First-principles data

When an Al atom (bonded to O and 2 C, and to O of the surface) of intact adsorbed AlMe2(OiPr) on hydroxyl-terminated α-Al2O3(0001) at a bridging OH coverage of 15.3 nm⁻² (coverage 0.73 per nm²) is calculated with HSE06 ΔSCF on r2SCAN+rVV10 geometries (remark: its lab check passed, but had no case like this), the Al 2p3/2 relative binding energy (substrate line set to zero) is -0.28 eV.
We ran r2SCAN ΔSCF on r2SCAN+rVV10 geometries on a surface Al atom (bonded to 6 Ru and 3 Al, and to S of the adsorbate; level with the adsorbate-free surface's top heavy atom) beside reacted COS (split into CO (on Ru) and S (on Al and Ru)) on bare RuAl(110) (coverage 1.00 per nm²) (remark: its lab check passed, but had no case like this; other products may be lower) and found that its Al 2p3/2 relative binding energy (substrate line set to zero) is 0.70 eV, its Al 2p3/2 initial-state shift vs. the substrate line is 0.79 eV and its Al 2p3/2 XPS shift due to final-state effects, measured from the substrate's own peak is -0.09 eV.